Simulation summary

| formula | symmetry | system | method | remark | result |
|---|---|---|---|---|---|
| ordered Hf0.25Zr0.75O2 | P-4m2 | +0.75% biaxial strain in the (001) plane | DFT-PBE | doubtful | hole mass (harmonic mean over directions) 1.474 m_e |
| ordered CuIn0.75Ga0.25O2 | P2/m | at 6 GPa | DFT-PBEsol | - | lattice constant a 5.491 Å; lattice constant b 3.158 Å; lattice constant c 11.49 Å; density 6.639 g/cm³; mean distance to the nearest neighbour 1.885 Å; shortest distance from Ga to its first shell of neighbours 1.971 Å |
| Ta2NbVO10 | Pm | -2.4% biaxial strain in the (001) plane | PET-OMat-S (machine-learned potential) | - | energy relative to the unstrained cell 12.12 meV/atom; mean in-plane stress, positive in tension -6.391 GPa |
| ordered HgSe0.25Te0.75 | P-4m2 | - | Stillinger-Weber (force field) | - | elastic constant C44 18.53 GPa; Poisson's ratio (Hill average) 0.346; longitudinal speed of sound in a polycrystal 2.819 km/s; transverse speed of sound in a polycrystal 1.367 km/s; elastic Debye temperature 143.7 K |
| GaBPSb | Pmm2 | - | DFT-PBE | - | density of states within about 0.2 eV of the Fermi level 0.306 states/eV per atom; mean Fermi velocity 8.002 10⁵ m/s |
| MoPt | P-6m2 | at 8 GPa | DFT-PBEsol | - | density of states within about 0.2 eV of the Fermi level 0.729 states/eV per atom; mean Fermi velocity 5.868 10⁵ m/s |
| ZrSi3O8 | P2/m | - | MACE-MPA-0+D3(BJ) (machine-learned potential) | - | volume 9.1 Å³/atom |
| HfZrTiTe6 | P3m1 | +1.5% biaxial strain in the (0001) plane | PBE+D3(BJ) | - | lattice constant a 3.873 Å; lattice constant c 19.31 Å; density 7.172 g/cm³; mean distance to the nearest neighbour 2.846 Å; shortest distance from Hf to its first shell of neighbours 2.868 Å; longest distance from Hf to its first shell of neighbours 2.868 Å |